{"formula": "vacancy-compensated Bi-doped Pca2₁ ZrO2, Bi on 6.25% of cation sites and vacancies on 1.56% of O sites", "case": "zero stress, single Zr30Bi2O63 SQS, single domain, axis 1 ∥ long axis, axis 3 ∥ P (fluorite reference)", "xc": "r²SCAN+rVV10", "remark": "not checked against measurements", "e33 [C/m²]": -1.52, "e31 [C/m²]": -1.78, "e32 [C/m²]": -1.91, "e15 [C/m²]": -0.31, "e24 [C/m²]": 0.68}
{"formula": "amorphous Ga-Zn oxide (Ga:Zn = 1:2)", "case": "Ga atom (bonded to 4 O; 3.87 Å from the defect) at an O vacancy (charge +2; the missing O was bonded to 1 Ga and 2 Zn; nearest metals Zn at 2.5 Å, Zn at 2.5 Å, Ga at 2.9 Å, Ga at 3.1 Å and Ga at 3.4 Å)", "xc": "LAK on r²SCAN geometries", "remark": "such values missed their lab check; a learned potential made the glass; includes a lasting rearrangement of the glass", "quadrupole interaction constant C_Q of the ⁷¹Ga nucleus [MHz]": -21.9}
{"formula": "polar orthorhombic (Pca21) HfO2 with La on 3.12% of the cation sites, Sc on 3.12% of the cation sites and compensating vacancies on 1.56% of the O sites", "case": "stress-free, one quasi-random Hf30LaScO63 cell, uniform polarization reversal through the tetragonal structure", "xc": "DFT-r2SCAN", "remark": "not checked against measurements; the tetragonal structure is distorted", "transition-state energy for polarization switching, relative to the initial polar state [meV per formula unit]": 63.8, "energy difference between the reversed and initial states at fixed dopant positions [meV per formula unit]": 26.1, "spontaneous polarisation along c, taken as half the switched charge [μC/cm2]": 47.5}
{"formula": "gas-phase reaction MoO2Br2 + SiH3OH → MoO2(OSiH3)Br + HBr", "case": "second reactant: a molecular model of a lone silanol, in its smallest model; surface modeled: silica", "xc": "ωB97X-D3(BJ)", "length of the reacting Mo–Br bond in the first reactant [Å]": 2.38, "MBO of the reacting Mo–Br bond in reactant 1": 1.03, "Hirshfeld charge of Mo in the first reactant [e]": 0.83, "internuclear distance of the reacting H–O bond in the second reactant [Å]": 0.96, "H-O Mayer BO (reacting bond, reactant 2)": 0.94}
{"formula": "25% Zr-substituted polar orthorhombic HfO2 (Pca21) with layer-by-layer dopant filling of adjacent cation planes normal to a", "case": "stress-free Hf24Zr8O64 supercell, uniform polarization switching with interchange of the polar and nonpolar layers", "xc": "DFT-PBEsol", "remark": "not checked against measurements; another path to the same state is lower", "transition-state energy for polarization switching, relative to the initial polar state [meV per formula unit]": 93.6}
{"formula": "gaseous GeCl3(OEt)", "case": "name: trichloro(ethoxy)germane", "xc": "binary-encounter-Bethe (BEB) theory on Hartree-Fock orbitals with an ωB97M-V threshold", "remark": "not checked against measurements", "electron-impact ionisation rate coefficient for Maxwellian electrons at kT = 2 eV [m³/s]": 1.9e-16, "electron-impact ionisation rate coefficient for Maxwellian electrons at kT = 3 eV [m³/s]": 2.1e-15, "electron-impact ionisation rate coefficient for Maxwellian electrons at kT = 5 eV [m³/s]": 1.8e-14, "electron-impact ionisation rate coefficient for Maxwellian electrons at kT = 10 eV [m³/s]": 1.1e-13}
{"formula": "perovskite (SrTiO3)_8 containing 6 substitutional Ca at Sr positions", "case": "unstressed P42mc structure, one quasi-random configuration, a ≤ b ≤ c in pseudocubic notation", "xc": "DFT-PBEsol", "remark": "the same calculation in r2SCAN+rVV10 missed its lab check; the perovskite cell's tilts and polarity may come from its cation order; the cell is polar, so this may be a frozen ferroelectric's response; omits the quantum motion that keeps real SrTiO3 non-polar", "soft TO mode frequency for E ∥ a [cm-1]": 81, "soft-mode frequency along the b axis [cm-1]": 81, "c-axis soft-mode frequency [cm-1]": 98, "soft-mode fraction of the ionic dielectric constant along a": 0.62, "soft-mode share of the b-axis lattice permittivity": 0.62, "soft-mode fraction of the ionic dielectric constant along c": 0.37}
{"formula": "electron-impact ion-pair formation from gas-phase WO2F giving WOF⁺ and O⁻", "xc": "B2GP-PLYP-D3(BJ)//ωB97X-D3(BJ)", "remark": "not checked against measurements", "thermodynamic threshold energy at 0 K [eV]": 14.63}
{"formula": "substitutional N at the O site in a-InGaZnO with In:Ga:Zn = 2:2:1", "case": "site: O, original coordination: 2 Ga (1.85, 1.86 Å) + 1 In (2.25 Å), Fermi level: CBM, reference states: ½N2 and ½O2", "xc": "DFT-HSE06", "remark": "a learned potential made the glass; not checked against measurements, and a related check on crystals missed; one site in one model", "formation energy in charge state +1 [eV]": 5.81, "formation energy in charge state -1 [eV]": 4.09}
{"formula": "Si(110), with one H on each top Si atom", "case": "etch step (*Si)(*SiH)SiF2 + H2O(g) → (*Si)SiF2(OH) + *SiH2 (H2O breaking the Si-Si chain bond; once the site has reacted with 1 HF), 1.25 nm² cell", "xc": "RPBE//r²SCAN+rVV10", "remark": "r2SCAN+rVV10 missed its lab check on barriers", "reaction barrier with respect to the adsorbed reactant [eV]": 1.49, "energy of the TS referenced to the separated reactants [eV]": 1.51, "activation barrier in the reverse direction [eV]": 1.03}
{"formula": "gaseous WF6", "case": "partial pressure 10 Pa in 100 Pa of N2", "xc": "unimolecular rate theory on r²SCAN-D4//PBE0-D3(BJ)", "remark": "the same calculation in ωB97M-V missed its lab check on main-group rates", "log₁₀ k_uni,tot (s⁻¹), upper bound for one-step decomposition at T = 100 °C": -54.2, "log₁₀ k_uni,tot (s⁻¹), upper bound for one-step decomposition at T = 200 °C": -38.8, "log₁₀ k_uni,tot (s⁻¹), upper bound for one-step decomposition at T = 300 °C": -28.7, "log₁₀ k_uni,tot (s⁻¹), upper bound for one-step decomposition at T = 400 °C": -21.7}
{"formula": "indium phosphide (InP)", "sg": "No. 216", "case": "stretched along [100], otherwise unconstrained", "xc": "DFT-PBEsol", "Cauchy stress at 1% tensile strain [GPa]": 0.58, "Cauchy stress at 2.5% tensile strain [GPa]": 1.49, "Cauchy stress at 5% tensile strain [GPa]": 3.14, "Cauchy stress at 7.5% tensile strain [GPa]": 4.90, "Cauchy stress at 10% tensile strain [GPa]": 6.73, "Cauchy stress at 12.5% tensile strain [GPa]": 8.60}